Simulation summary

compound  space group  system  theory  result
Hf$_{3}$Ir$_{3}$Co$_{3}$AlIn$_{2}$  Imm2  -  HSE06  density of states within about 0.4 eV of the Fermi level 0.252 states/eV per atom; spin polarisation near the Fermi level 73.32 %; largest spin moment on one atom 1.641 μB; energy of mixing from HfIrCoAl and HfIrCoIn in the F-43m structure 1.133 meV/atom
CaPtSiGe$_{2}$  I4mm  (100) surface plane, film 17.4 angstroms in thickness  r2SCAN+SOC  density of states within about 0.2 eV of the Fermi level 0.307 states/eV per atom